DFT results

When a Sr vacancy (VSr) in monoclinic SrB₂S₄ (P2₁/c) is calculated with r²SCAN with HSE06 band edges, the emission width at 300 K (electron capture at charge -1) is 0.41 eV. We ran r²SCAN+rVV10 on triclinic V₂P₄S₁₃ (0 0 1) (P1̄) (outermost layer P, subsurface S and 2 S) and found that its moment within spheres of topmost atoms (V) is 0.06 μB. When C on Al's site next to interstitial O in alpha-Al2O3 (R-3c) is calculated with r2SCAN (remark: the host may rearrange around C_Al–O_i(+3)), the transition level above valence band (+3/+2) is -0.13 eV. We ran r2SCAN on the (103) surface of SrNi2P2 (I4/mmm) (ending in Ni over P) and found that its tensile surface stress averaged over directions is 0.8 N/m.